First-principles data

In$_4$SeS$_3$ [P1]; HSE06+D3 (remark: doubtful: it relaxed to a cell whose proportions differ from the given one's by over 8%); InSe–InS mixing energy (C2/m endmembers as reference) 2.605 meV/atom
In$_2$SeS [P1]; r2SCAN+D4 (remark: doubtful: it includes the strain energy of another functional's geometry); InSe–InS mixing energy (C2/m endmembers as reference) 5.507 meV/atom
In4Se3S [P1]; vdW-DF3-opt2 (remark: doubtful: it includes the strain energy of another functional's geometry); InSe–InS mixing energy (C2/m endmembers as reference) 3.693 meV/atom